Q: What does DFT (PBE) give for rhombohedral TiSiO₄ (R3̄m) (at 2 GPa)?
A: The hole mass (harmonic mean over directions) is 1.143 m_e.

Task: estimate the GLLB-SC result for orthorhombic ordered Hf₀.₅Ti₀.₅SiO₄ (Pmmm) (-3% biaxial strain parallel to (010)).
Answer: hole mass (harmonic mean over directions) 2.154 m_e

Task: estimate the DFT (PBE) result for trigonal InGa₅P₃As₃ (P3m1).
Answer: hole mass (harmonic mean over directions) 0.096 m_e, shear modulus (Hill average) 41.48 GPa, Young's modulus (Hill average) 102.7 GPa, elastic constant C11 126.5 GPa and elastic constant C12 37.56 GPa

Task: estimate the DFT (PBE) result for hexagonal ordered Ge₀.₅Sn₀.₅O₂ (P6₃).
Answer: hole mass (harmonic mean over directions) 3.027 m_e